Simulation summary

r2SCAN gives a Zn atom (bonded to 5 O; to 4 O without the defect; 3.94 Å from the defect) at interstitial H (charge -1; as a hydroxyl; nearest metals Zn at 2.3 Å, Zn at 2.3 Å, Zn at 2.6 Å, In at 2.6 Å and In at 2.6 Å) in amorphous indium-zinc oxide (1:5 In:Zn) (remark: such values missed their lab check; a learned potential made the glass; metals trap two of the electrons, and in HSE06 such forms are almost never as stable as charge +1) a quadrupole coupling C_Q of ⁶⁷Zn of 24.4 MHz and a field-gradient asymmetry η of 0.61.

r²SCAN+rVV10 predicts that one triplet O2 molecule in amorphous HfAl2O5 (at one cell's bottleneck, in a ring of 3 Al, 2 Hf and 5 O atoms, centred 1.55 Å from the nearest atom of the undisturbed glass, closest contact O to Al 2.09 Å) (remark: not checked against measurements; a learned potential made the glass; bonds of the glass change; the search can miss sites where the gas takes an electron or reacts; for the intact gas, which may also react with the glass; the gas is partly an ion, which semilocal DFT favours; the barrier is only a lower bound for its path; a lower path may be missing) has a barrier to permeation (highest point of the easiest path through the glass, relative to the free gas) of 3.46 eV, a barrier to diffusion (highest point of the easiest path through the glass, relative to the lowest site) of 2.84 eV and a zero-point correction to the barrier to permeation of 0.06 eV.

HSE06 ΔSCF gives a Si atom (bonded to 4 O at 1.62 to 1.66 Å; 2.7 Å from the defect's centre; 4.4 Å into the amorphous SiO2 from the interface) at an O vacancy (charge +2; 6.2 Å into the amorphous SiO2 from the interface) in a stack of layer of (001)-oriented m-HfO$_2$ with an amorphous SiO$_2$ underlayer (remark: atoms' shifts narrowly missed their lab check; one small model of the interface; includes a wider rearrangement of the stack; atoms move off their sites; the frozen core made Si's shifts 12% too large in test molecules; not converged with the cell's size) a core-level Si 2p binding-energy shift (relative to the same atom without the defect) of 0.83 eV.

harmonic transition-state theory on r²SCAN+rVV10//rev-vdW-DF2 gives the Hf(HF)NF* fragmentation step giving HfNF* + HF* on a HfN(100) slab with an Hf/N mixed termination (remark: the same calculation in rev-vdW-DF2 missed its lab check on barriers; freeing the products takes more than this barrier; a reactant or product has no intact minimum) a log10 of the forward rate constant in s⁻¹ (200 °C) of 8.1, a log10 of the forward rate constant in s⁻¹ (300 °C) of 9.0 and a log10 of the forward rate constant in s⁻¹ (400 °C) of 9.6.

rev-vdW-DF2 predicts that the reaction Si2H6* → 2 SiH3* on Si-terminated MnP-type RhSi(011) (axes b < a < c) precovered with 12.6 Si per nm² (1.58 nm² cell) (remark: the search may have missed a lower arrangement of the layer) has a Si-Si distance in the transition state (breaking bond) of 2.60 Å, a magnitude of the transition state's imaginary frequency (rigid slab) of 297 cm-1, a net Bader charge on the adsorbate in the transition state of 0.02 e and a zero-point correction to the forward barrier of -0.06 eV.

HSE06 predicts that the ($\mathrm{V_{Ga}}$ + $\mathrm{Sn_{Ga}}$) complex in beta-Ga$_2$O$_3$ (charge -1, spin 1/2, on the Ga site with 4 O at a mean 1.84 Å and the Ga site with 4 O at a mean 1.84 Å, about Cs symmetry, nucleus: Ga with 4 O at 1.83 to 1.86 Å, 3.27 Å from the atom with the most spin, mean of 2 alike) (remark: this charge is never the stable one) has a quadrupole coupling eQVzz/h of ⁶⁹Ga of 13.6 MHz, a field-gradient asymmetry η of 0.67 and a net spin on the atom (in its Voronoi cell) of -0.001 electrons.

LAK on r²SCAN geometries gives a Ga atom (neighbours O at 1.82, 1.88 and 1.91 Å; nearest metal Zn at 2.89 Å; 4.85 Å from the defect) with the most spin in its sphere at an O vacancy (charge +1; the missing O was bonded to 2 Ga and 1 Zn; nearest metals Ga at 1.9 Å, Zn at 2.3 Å, Ga at 2.4 Å, Zn at 3.1 Å and Ga at 3.5 Å) in amorphous In-Ga-Zn oxide (In:Ga:Zn = 1:1:2) (remark: not checked against measurements; a learned potential made the glass; the isotropic part lacks core polarization; this form is never the stable one in HSE06) an isotropic ⁶⁹Ga hyperfine coupling of 2021 MHz, a principal ⁶⁹Ga hyperfine value (smallest in size) of 1954 MHz, a principal ⁶⁹Ga hyperfine value (middle in size) of 1955 MHz and a principal ⁶⁹Ga hyperfine value (largest in size) of 2153 MHz.

r2SCAN gives a $\mathrm{Be_{N}}$ center in Ta$_4$N$_3$ (I4/mmm) (vacancy-ordered rock-salt structure, the lowest of the inequivalent sites) a Bader charge of Be of 0.16 e, a magnetic moment of Be of 0 μB, a relaxation volume of 5.4 Å³ and a shortest Be-Ta distance of 2.22 Å.

LAK on r²SCAN geometries gives an In atom (bonded to 5 O; 3.12 Å from the defect) at an O vacancy (charge +2; the missing O was bonded to 2 In, 1 Ga and 1 Zn; nearest metals Ga at 2.1 Å, In at 2.3 Å, Zn at 2.6 Å, In at 3.1 Å and Zn at 3.3 Å) in a-InGaZnO (In:Ga:Zn = 1:2:1) (remark: such values missed their lab check, which had only other elements; a learned potential made the glass) a quadrupole coupling C_Q of ¹¹⁵In of -354 MHz.

rev-vdW-DF2 gives F on Se's site in free-standing monolayer GeSe (puckered) (remark: a lower bound, as the guest's own compounds aren't counted; not checked against measurements) a formation energy when neutral (Ge-rich, with F from F2 gas) of -1.54 eV and a formation energy when neutral (Se-rich, with F from F2 gas) of -1.25 eV.

ωB97M-V//r²SCAN+rVV10 gives the etch reaction CoCl2(s) + N2H4(g) → CoCl2(N2H4)(g) of CoCl$_2$ (bulk) (R-3m) (remark: only r2SCAN+rVV10 has a lab check's verdict) an overall reaction energy per atom removed of 1.13 eV.

PBEsol predicts that Al3Sc (Pm-3m) (L12 structure, in tension along [211], other stresses relaxed) (remark: past the first instability in r2SCAN) has a true tensile stress (at 17.5% tensile strain) of 13.9 GPa, a true tensile stress (at 20% tensile strain) of 14.6 GPa, a true tensile stress (at 22.5% tensile strain) of 14.9 GPa, a true tensile stress (at 25% tensile strain) of 14.9 GPa and a true tensile stress (at 27.5% tensile strain) of 14.3 GPa.